Compound	Symmetry	System	Theory	Remark	Result	experiment
PdAuIn2	P-3m1, No. 164	-3% biaxial strain in the (0001) plane	TPSS	-	electronic DOS in a window of about ±0.2 eV centered on the Fermi energy 0.486 states/eV per atom; mean Fermi speed 8.333 10⁵ m/s	-
SrRhZn	P-6m2	-	GGA-PBEsol	-	electronic DOS in a window of about ±0.2 eV centered on the Fermi energy 0.346 states/eV per atom; mean Fermi speed 6.814 10⁵ m/s; G_Hill 25.30 GPa; isotropic Young's modulus in the Voigt–Reuss–Hill (VRH) scheme 67.06 GPa; C11 123.9 GPa; C12 78.33 GPa	-
HgSnAsSb	R3m, No. 160	-	optB88-vdW	-	electronic DOS in a window of about ±0.2 eV centered on the Fermi energy 0.136 states/eV per atom	-
ZrAgGa2	P4/mmm, No. 123	at 3 GPa	GGA-PBEsol	-	electronic DOS in a window of about ±0.2 eV centered on the Fermi energy 0.348 states/eV per atom; mean Fermi speed 6.365 10⁵ m/s	-
Ti2Nb2CN3	Imm2	-	rSCAN	-	electronic DOS in a window of about ±0.2 eV centered on the Fermi energy 0.393 states/eV per atom	-
ZrMoN	P4/nmm, No. 129	at 8 GPa	HSE	-	electronic DOS in a window of about ±0.2 eV centered on the Fermi energy 0.305 states/eV per atom	-
PtPd6Au	Fm-3m, No. 225	-	HSE	-	electronic DOS in a window of about ±0.2 eV centered on the Fermi energy 1.327 states/eV per atom	-
BaNiSn3	I4mm	-	r²SCAN	-	electronic DOS in a window of about ±0.2 eV centered on the Fermi energy 0.357 states/eV per atom	-
CrSi2	P4/mmm, No. 123	-	HSE	not the ground state	electronic DOS in a window of about ±0.2 eV centered on the Fermi energy 0.198 states/eV per atom; spin polarisation in the vicinity of the Fermi level -60.53 %; G_Hill 109.7 GPa; isotropic Young's modulus in the Voigt–Reuss–Hill (VRH) scheme 266.1 GPa; C11 283.4 GPa; C12 63.39 GPa	CrSi2 (P6222): shear modulus = 147 GPa, Young's modulus = 354.6 GPa
PtPdAg4	Pmmm	-	PBEsol+SOC	-	electronic DOS in a window of about ±0.2 eV centered on the Fermi energy 0.347 states/eV per atom	-
B2 PdIn	-	-0.8% uniaxial strain along [110]	WC	-	electronic DOS in a window of about ±0.2 eV centered on the Fermi energy 0.363 states/eV per atom; mean Fermi speed 9.673 10⁵ m/s	-
TiWInC	P-6m2, No. 187	-	r2SCAN+SOC	-	electronic DOS in a window of about ±0.2 eV centered on the Fermi energy 0.468 states/eV per atom	-